La on Hf's site next to Y on Hf's site in HfO2 (space group Pca21) (charge -1, spin 1/2, about C1 symmetry, nucleus: O with 1 O at 2.12 Å, 3 Hf at 2.18 to 2.23 Å and 1 Y at 2.40 Å, 2.12 Å from the atom with the most spin) was studied in PBEsol on HSE06 geometries (remark: this charge is never the stable one; the electron may be partly the host's own), where its isotropic hyperfine parameter a for ¹⁷O equals -42.5 MHz, its anisotropic ¹⁷O hyperfine coupling constant b (A∥ = a + 2b) equals -51.7 MHz, its oxygen-17 quadrupole coupling constant (QCC) equals -4.74 MHz and its spin-up minus spin-down electron count in the atom's Voronoi cell equals 0.326 electrons. Within PBEsol on HSE06 geometries, the Y_Zr-Sc_Zr associate in monoclinic zirconia (space group P2_1/c, monoclinic) (charge -1, spin 1/2, about C1 symmetry, nucleus: O with 2 Zr at 2.05 to 2.12 Å and 1 Sc at 2.08 Å, 2.8 Å from the atom with the most spin) (remark: this charge is never the stable one) is found to have an isotropic hyperfine parameter a for ¹⁷O of -6.72 MHz, an anisotropic ¹⁷O hyperfine coupling constant b (A∥ = a + 2b) of -13.3 MHz, an oxygen-17 quadrupole coupling constant (QCC) of -1.57 MHz and a spin-up minus spin-down electron count in the atom's Voronoi cell of 0.087 electrons. The La_Al-C_Al associate in corundum (alumina) (charge -2, spin 1/2, about C1 symmetry, nucleus: O with 4 Al at 1.84 to 1.99 Å, 2.37 Å from the atom with the most spin) was studied in DFT-HSE06, where its isotropic hyperfine parameter a for ¹⁷O equals -24.4 MHz, its anisotropic ¹⁷O hyperfine coupling constant b (A∥ = a + 2b) equals -6.10 MHz, its oxygen-17 quadrupole coupling constant (QCC) equals 2.59 MHz, its nuclear quadrupole coupling asymmetry η equals 0.29, its spin-up minus spin-down electron count in the atom's Voronoi cell equals 0.036 electrons and its s-projected spin magnetization within the atom's PAW sphere equals 0.003 electrons. Zn_Hf in ordered Hf0.5Zr0.5O2 (space group Pc, monoclinic) (polar orthorhombic phase, Hf and Zr in alternate (001) planes, charge -1, spin 1/2, about C1 symmetry, nucleus: O with 2 Hf at 2.02 to 2.22 Å and 1 Zr at 2.17 Å, 2.59 Å from the atom with the most spin) was studied in DD-PBE0 on HSE06 geometries (remark: this charge is never the stable one), where its isotropic hyperfine parameter a for ¹⁷O equals -13.5 MHz, its anisotropic ¹⁷O hyperfine coupling constant b (A∥ = a + 2b) equals -13.9 MHz, its oxygen-17 quadrupole coupling constant (QCC) equals 1.83 MHz and its spin-up minus spin-down electron count in the atom's Voronoi cell equals 0.080 electrons. Within r2SCAN on HSE06 geometries, the Zr_Si-B_Si associate in alpha-quartz silica (charge 0, spin 1/2, about C1 symmetry, nucleus: O with 1 B at 1.48 Å and 1 Zr at 2.06 Å, with the most spin) (remark: in a test radical the isotropic part was over 25% off the all-electron value) is found to have an isotropic hyperfine parameter a for ¹⁷O of -82.3 MHz and an anisotropic ¹⁷O hyperfine coupling constant b (A∥ = a + 2b) of -90.9 MHz.